Calculated properties

Calculations on a surface Ti atom (bonded to 5 N, and to N of the adsorbate; level with the adsorbate-free surface's top heavy atom; one of 4 alike) beside the adsorbed product of the step Sn(NMe2)4 → Sn(NMe2)3* + NMe2* on bare TiN(100) (coverage 0.86 per nm²) with r²SCAN ΔSCF on r²SCAN+rVV10 geometries (remark: its lab check passed, but had no case like this; its calibration, in a metal, may not carry over; the product may have lower forms) yield a Ti 2p3/2 binding energy (referenced to the Fermi level, calibrated to one measured line) of 455.05 eV.
With PBEsol ΔSCF on r²SCAN+rVV10 geometries, we obtain for a surface Ti atom (bonded to 5 O, and to O of the adsorbate; 1.6 Å below the adsorbate-free surface's top heavy atom) beside intact adsorbed MeCHO on hydroxylated anatase TiO2(001), with 4.7 terminal OH per nm² (coverage 0.78 per nm²) (remark: the real surface's full reconstruction is left out; its calibration, in a metal, may not carry over; at best metastable, as a reacted form is lower; less sure for a transition metal in a compound) a Ti 2p3/2 BE (vs. E_vac of the adsorbate-free surface, one-point calibration to experiment) of 463.01 eV.
With PBEsol ΔSCF on r²SCAN geometries, we obtain for a Ti atom (bonded to 5 N at 2.00 to 2.16 Å and 1 F at 2.17 Å; bonded to the added F; in the electrode's outer plane) at F on O's site (2.0 Å into the amorphous HfO2 from the electrode's outer plane) in a stack of amorphous HfO2 between TiN(001) electrodes (remark: atoms' shifts narrowly missed their lab check; one small model of the interface; the stack has a lower, rebuilt form) a Ti 2p3/2 BE (vs. E_F, calibrated to one measured line) of 455.54 eV, a Ti 2p binding energy shift with respect to the average peak position within the electrode without the defect of -0.08 eV, an initial-state contribution to the Ti 2p core-level shift relative to the mean line position inside the electrode without the defect of -0.07 eV and a final-state (FS) part of the titanium 2p photoemission shift from the average line inside the electrode before the defect is introduced of -0.01 eV.